{"compound": "Sc3ZnIn3Si2", "space_group": "P-62m", "method": "HSE06", "electronic DOS in a window of about ±0.2 eV centered on the Fermi energy [states/eV per atom]": 0.414}